GeBiSbSe4 [I-4m2] was studied in r²SCAN, where its volume equals 27 Å3/atom.
BaSrFeBiO6 [F-43m] (+1% uniaxial strain along [110]) was studied in vdW-DF-cx (remark: not the ground state), where its net spin moment equals 0.3 μB per atom.